Simulation summary

Q: What does DFT-r2SCAN give for Zr3TaMo4C8 (P6_3/mmc, hexagonal)?
A: The ΔEf is -0.52 eV/atom.

Q: What does DFT-r2SCAN give for WCo3Ge4 (R3, rhombohedral)?
A: The ΔEf is 0.10 eV/atom.